Task: estimate the DFT-r2SCAN result for Nb2YKO6 [I-42m].
Answer: lattice constant a 5.577 Å, lattice constant c 8.071 Å, density 5.422 g/cm³ and mean distance to the nearest neighbour 2.125 Å

Task: estimate the SevenNet-0 (machine-learned potential) result for Al2Ga2BAs5 [R3m] (uniaxial [0001] strain of -1.2%).
Answer: energy relative to the unstrained cell 1.034 meV/atom and uniaxial stress, positive in tension -1.284 GPa

Q: What does DFT-r2SCAN give for ZnCoZr2 [P4/mmm] (remark: not the ground state; doubtful)?
A: The volume is 17.1 Å³ per atom.

Task: estimate the PET-MAD-S 1.6 (machine-learned potential) result for W4Mo3 [I4/mmm] (+1% uniaxial strain along [110]).
Answer: energy relative to the unstrained cell 1.295 meV/atom and uniaxial stress, positive in tension 2.672 GPa

Task: estimate the r2SCAN+D3(BJ) result for ReMo2S4Se2 [Cm].
Answer: lattice constant a 12.59 Å, lattice constant b 3.237 Å, lattice constant c 9.672 Å, density 6.527 g/cm³, mean distance to the nearest neighbour 2.414 Å and β of the conventional cell 120.9 °

Q: What does RS-DDH give for Si2S3Se [P-1] (ordered, space group P-1, 50% unlike pairs)?
A: The computed band gap is 4.40 eV.

Q: What does DFT-r2SCAN give for BaLaMn2S5 [P4/mmm]?
A: The density of states within about 0.2 eV of the Fermi level is 0.157 states/eV per atom, the spin polarisation near the Fermi level is 78.52 % and the largest spin moment on one atom is 3.941 μB.

Q: What does RPA@r2SCAN give for MoSi2 [Cmcm]?
A: The formation energy is -0.15 eV per atom.
In the lab, MoSi2 (I4/mmm) shows a formation enthalpy of -31.48 kcal/mol (298 K).